Calculated properties

formula  space group  case  measured  theory  remark  theoretical direct band gap [eV]
HfZnF$_6$  R$\bar{3}$, No. 148  in the ZnTiF$_6$ lattice  -  GGA-PBEsol  -  6.605
CaSiTeO$_6$  P$\bar{6}$c2, No. 188  -  -  r²SCAN  -  4.479
Ga$_3$InPSb$_2$As  Pmm2, No. 25  -3% uniaxial deformation along [001], cell otherwise fixed  -  MS1  -  0.175
CdAg$_2$GeS$_4$  I$\bar{4}$, No. 82  -  CdAg2GeS4 (orthorhombic, Pna2_1, Pna21): band gap = 2.32 eV  DD-RSH-CAM  -  2.466
BiIn$_2$YSeS$_3$  Pm, No. 6  -  -  M11  doubtful: the cells may differ in a second way, such as a distortion that only some of them made, so their differences needn't come from the stated change  5.806
Be$_2$PN$_3$  Cmc2$_1$, No. 36  pressurized to 10 GPa  -  r2SCAN+D3(BJ)  -  5.655
Ta$_2$SrO$_6$  C2/m, No. 12  [100]–[010] shear strain: +1.2%  unstrained Ta2SrO6 (orthorhombic, Pnma): band gap = 4.4 eV  r²SCAN  -  4.696
ZrSn2SSe5  P3m1  -  -  HSE  -  1.668
Hg$_3$MgS$_2$Se$_2$  Fmm2, No. 42  -  -  r²SCAN  -  0.493
SnCdPb$_2$Se$_4$  R3m, No. 160  +1.6% uniaxial deformation along [0001], cell otherwise fixed  -  DD-PBE0  -  0.699
InTl$_3$K$_2$Cl$_6$  C2, No. 5  in the K$_2$Tl$_3$InBr$_6$ lattice  -  HSE  -  3.806
MgGeP$_2$  I$\bar{4}$2d, No. 122  +2.4% strain applied along the [001] axis  unstrained MgGeP2 (sphalerite, F-43m): band gap = 2.0 eV  HSE  -  2.307